First-principles data

Within DFT (r2SCAN), trigonal Hf3Pd2CuInSn2 (P3m1) is found to have a crystal density of 10.43 g/cm^3, an energy relative to competing phases of 18 meV per atom and an E_coh per atom of 5.04 eV/atom.
monoclinic CdSb2O6 (P2) was studied in r2SCAN+rVV10, where its crystal density equals 6.86 g/cm^3, its energy relative to competing phases equals 47 meV per atom and its E_coh per atom equals 4.23 eV/atom.
LiLa2MoO6 (P21/c) was studied in r2SCAN+U, where its crystal density equals 6.27 g/cm^3 and its energy relative to competing phases equals -1 meV per atom.
Rh2Pd2HgGa3 (P4/mmm) was studied in DFT (r2SCAN), where its crystal density equals 11.63 g/cm^3, its energy relative to competing phases equals 21 meV per atom, its E_coh per atom equals 4.09 eV/atom and its DOS at the Fermi level equals 0.35 per eV per atom.
Within DFT (r2SCAN), cubic LiMgRhSn (F-43m) is found to have a crystal density of 6.49 g/cm^3, an energy relative to competing phases of -14 meV per atom, an E_coh per atom of 3.55 eV/atom and a DOS at the Fermi level of 0.39 per eV per atom.
Within DFT (PBEsol), cubic Sc2PdSn (Fm-3m) is found to have a crystal density of 6.66 g/cm^3, an energy relative to competing phases of 77 meV per atom and a DOS at the Fermi level of 0.78 per eV per atom.
Within DFT (r2SCAN), trigonal Ta3Pt3WSe6S8 (P312) is found to have a crystal density of 7.24 g/cm^3, an energy relative to competing phases of 15 meV per atom, an E_coh per atom of 4.98 eV/atom and a DOS at the Fermi level of 0.38 per eV per atom.
AcZrO2N (Pc) was studied in DFT (r2SCAN), where its crystal density equals 8.16 g/cm^3, its energy relative to competing phases equals 5 meV per atom and its E_coh per atom equals 6.98 eV/atom.
Within DFT (r2SCAN), rhombohedral Sc2Ti2ON2 (R-3m) is found to have a crystal density of 4.66 g/cm^3, an E_coh per atom of 6.45 eV/atom and a DOS at the Fermi level of 0.46 per eV per atom.
Within DFT (r2SCAN), cubic Ti8CN7 (Fm-3m) is found to have a crystal density of 5.36 g/cm^3, an energy relative to competing phases of 1 meV per atom, an E_coh per atom of 6.75 eV/atom and a DOS at the Fermi level of 0.38 per eV per atom.
orthorhombic PbO2 (Pnma) was studied in DFT (r2SCAN), where its crystal density equals 9.41 g/cm^3, its energy relative to competing phases equals 93 meV per atom and its E_coh per atom equals 3.70 eV/atom. Measurements on PbO2 (P42/mnm) find a cohesive energy of 970.7 kJ/mol (standard enthalpy of atomisation at 298 K). Measurements on PbO2 (plattnerite, P42/mnm) find a density of 9.375 g/cm³ (given as specific gravity).
monoclinic As2O5Te (C2/c) was studied in DFT (r2SCAN), where its crystal density equals 4.17 g/cm^3, its energy relative to competing phases equals 36 meV per atom and its E_coh per atom equals 3.93 eV/atom.
Within optB86b-vdW, monoclinic CuTiSe2 (Pm) is found to have a crystal density of 5.83 g/cm^3 and a DOS at the Fermi level of 0.286 per eV per atom.
Within r2SCAN+rVV10, In3GaN4 (Cm) is found to have a crystal density of 6.80 g/cm^3, an energy relative to competing phases of 46 meV per atom and an E_coh per atom of 4.01 eV/atom.
orthorhombic LaPS (Pnma) was studied in r2SCAN+rVV10, where its crystal density equals 4.85 g/cm^3, its energy relative to competing phases equals -70 meV per atom and its E_coh per atom equals 5.54 eV/atom.
Within r2SCAN+rVV10, ReAsTeO7 (Pc) is found to have a crystal density of 5.24 g/cm^3, an energy relative to competing phases of 26 meV per atom and an E_coh per atom of 4.76 eV/atom.
cubic La6Cu16InAl6 (Fm-3m) was studied in DFT (r2SCAN), where its crystal density equals 6.83 g/cm^3, its E_coh per atom equals 4.07 eV/atom and its DOS at the Fermi level equals 0.62 per eV per atom.
monoclinic V6MoSe14 (Cm) was studied in r2SCAN+D4, where its crystal density equals 5.80 g/cm^3 and its energy relative to competing phases equals 15 meV per atom.
rhombohedral LuZr12C8O8 (R-3m) was studied in DFT (r2SCAN), where its crystal density equals 6.17 g/cm^3, its energy relative to competing phases equals 101 meV per atom, its E_coh per atom equals 7.48 eV/atom and its DOS at the Fermi level equals 0.11 per eV per atom.
Within DFT (r2SCAN), hexagonal Mo5N6 (P63/mcm) is found to have a crystal density of 8.16 g/cm^3 and an E_coh per atom of 5.64 eV/atom.
Within DFT (r2SCAN), monoclinic RbCr3O5 (P21/m) is found to have a crystal density of 5.06 g/cm^3, an energy relative to competing phases of -25 meV per atom and an E_coh per atom of 5.12 eV/atom.
ScAlW3O12 (P213) was studied in DFT (r2SCAN), where its crystal density equals 4.54 g/cm^3, its energy relative to competing phases equals 25 meV per atom and its E_coh per atom equals 6.54 eV/atom.
Within DFT (r2SCAN), tetragonal MgCd2GeTe4 (I-4) is found to have a crystal density of 4.84 g/cm^3, an energy relative to competing phases of 106 meV per atom and an E_coh per atom of 2.56 eV/atom.
cubic HfTe3O8 (Ia-3) was studied in DFT (r2SCAN), where its crystal density equals 6.25 g/cm^3, its energy relative to competing phases equals -26 meV per atom and its E_coh per atom equals 4.77 eV/atom.
Within r2SCAN+rVV10, tetragonal BaLa2O2 (I4/mmm) is found to have a crystal density of 4.45 g/cm^3, an energy relative to competing phases of 66 meV per atom, an E_coh per atom of 5.71 eV/atom and a DOS at the Fermi level of 0.51 per eV per atom.
cubic ScFe (Pm-3m) was studied in DFT (r2SCAN), where its crystal density equals 4.92 g/cm^3, its E_coh per atom equals 4.23 eV/atom and its DOS at the Fermi level equals 1.454 per eV per atom.
Within DFT (r2SCAN), orthorhombic ScNiB4 (Pbam) is found to have a crystal density of 4.66 g/cm^3, an energy relative to competing phases of -27 meV per atom, an E_coh per atom of 6.18 eV/atom and a DOS at the Fermi level of 0.29 per eV per atom.
Lu3Ti2Pt3 (P63/mcm) (no spin) was studied in DFT (r2SCAN), where its crystal density equals 12.91 g/cm^3, its E_coh per atom equals 5.94 eV/atom and its DOS at the Fermi level equals 1.345 per eV per atom.
Ti2MoN3 (R-3m) was studied in DFT (r2SCAN), where its crystal density equals 6.69 g/cm^3, its energy relative to competing phases equals 104 meV per atom, its E_coh per atom equals 6.27 eV/atom and its DOS at the Fermi level equals 0.51 per eV per atom.
Within DFT (r2SCAN), tetragonal SrCu2Al2 (I4/mmm) is found to have a crystal density of 4.67 g/cm^3, an energy relative to competing phases of 69 meV per atom, an E_coh per atom of 3.60 eV/atom and a DOS at the Fermi level of 0.49 per eV per atom.
orthorhombic GeVO4 (Cmmm) was studied in DFT (r2SCAN), where its crystal density equals 5.44 g/cm^3, its energy relative to competing phases equals 14 meV per atom and its E_coh per atom equals 5.53 eV/atom.
hexagonal KSc18Te21 (P-62m) was studied in r2SCAN+rVV10, where its crystal density equals 5.16 g/cm^3, its energy relative to competing phases equals 31 meV per atom, its E_coh per atom equals 4.62 eV/atom and its DOS at the Fermi level equals 0.41 per eV per atom.